Simulation summary

Compound & Space group & System & Method & Remark & Result & experiment \\
\hline
6H-zinc sulfide & - & Mn_{Zn} defect (site 3 of 3), 1 of 18 replaced & r2SCAN+rVV10 & - & theoretical widest gap near the Fermi level 2.316 eV; theoretical gap between filled and empty levels 2.316 eV & undoped ZnS (6H, P63mc): band gap 3.84 eV \\
(11-20)-oriented RbCrVCl6 surface & P312, no. 149 & 9.3-Å-thick slab & DFT (LDA) & - & ionization energy 4.92 eV & - \\
La4Au3Ag & Pm, no. 6 & - & MS-B86bl & - & density of states within about 0.4 eV of the Fermi level 0.847 states/eV per atom & - \\
MgScRh4 & F-43m & neutral Sc vacancy, 24-atom cell & DFT (PBEsol) & - & mean outward shift of the defect site's first shell of neighbours -0.040 Å; largest shift of a host atom 0.292 Å & - \\
Ta3Ga2N & P4132 & - & DFT (PBEsol) & - & density of states within about 0.4 eV of the Fermi level 0.410 states/eV per atom; shear modulus (Hill average) 111.0 GPa; Young's modulus (Hill average) 286.6 GPa; elastic constant C11 355.5 GPa; elastic constant C12 165.0 GPa; elastic constant C44 122.9 GPa & - \\
(100)-oriented PtSnS surface & Pca2_1, no. 29 & 15.3-Å-thick slab & DFT (PBEsol) & - & ionization energy 4.73 eV & - \\
ScInAl6N8 & P3m1, no. 156 & V_{N}^{0} defect (site 6 of 8), supercell of 64 atoms & hybrid DFT (HSE06) & doubtful & net spin moment of the cell 0.500 μB; largest spin moment on one atom 0.033 μB & - \\
Sr2SnO4 & P42/ncm & K substituting for Sr, 1 in 8 & DFT (r2SCAN) & - & substitution energy 4.90 eV & - \\
MgVI4 & R-3m, no. 166 & - & r2SCAN+D3(BJ) & - & largest spin moment on one atom 2.823 μB & - \\
La2IrGe3 & P6/mmm, no. 191 & K_{La} defect (next to 12 Ge), 1 of 8 replaced & PET-MAD-S 1.6 (machine-learned potential) & - & substitution energy 2.02 eV & - \\
VIr3 & Pm-3m & W substituting for Ir, 1 in 24 & r2SCAN+SOC & - & density of states within about 0.4 eV of the Fermi level 0.631 states/eV per atom & - \\
MgNi3 & P63/mmc & (0001) surface, 6.2 Å film & DFT (PBEsol) & - & surface energy 1.81 J/m2 & - \\
La2AgSi & - & (010)-oriented slab, film thickness ~9 Å, plane indexed on the ordered lattice, Li replacing the outermost Ag atoms & hybrid DFT (HSE06) & doubtful: this k-mesh is coarse for a metal & work function 2.84 eV & - \\
Y4SiPTe2 & P2/m & In substituting for Si, 1 in 4 & DFT (r2SCAN) & - & substitution energy 1.50 eV & - \\
Y2PTe & P63/mmc & (11-20) surface, 10.1 Å film & hybrid DFT (HSE06) & doubtful: it includes the strain energy of another functional's geometry & surface energy 1.12 J/m2 & - \\
La2RuIr3 & P6_3/mmc, no. 194 & - & PET-OMat-S (machine-learned potential) & - & elastic constant C44 41.11 GPa; Poisson's ratio (Hill average) 0.339; longitudinal speed of sound in a polycrystal 4.143 km/s; transverse speed of sound in a polycrystal 2.043 km/s; elastic Debye temperature 254.9 K & - \\